Computed values

r²SCAN run on Na2Ga2SeS2 (space group C2/m) finished: me* at 5° from the (100) plane normal = 0.27 m_0, electron effective mass along [010] = 0.28 m_0, electron effective mass me* at 5° from c = 0.55 m_0
r²SCAN run on Ge1 Mg1 O3 (space group Pmma, orthorhombic) finished: electron effective mass along [010] = 0.31 m_0, me* along c = 0.38 m_0, a-axis electron effective mass = 0.41 m_0
r²SCAN+U+rVV10 run on CsTlVCl6 (space group C2) finished: a-axis electron effective mass = 4.0 m_0, electron effective mass along [010] = 11 m_0, effective electron mass along c* = 31 m_0
r²SCAN run on LiHgPu2O8 (space group Cmmm) finished: me* along c = 0.20 m_0, electron effective mass along [010] = 37 m_0